Within HISS, an interstitial O2 molecule in amorphous InGaZnO4 (at a site beside a void where it rests at charge 0 as a triplet O2 molecule, with O bonded to no metal, and O bonded to no metal) (remark: a learned potential made the glass; not checked against measurements, and a related check on crystals missed; one site in one model; includes a lasting rearrangement of the glass) is found to have a transition level ε(0/2-) measured down from the CBM of 0.83 eV, a transition level ε(0/-) measured down from the CBM of 0.86 eV and a transition level ε(-/2-) measured down from the CBM of 0.80 eV.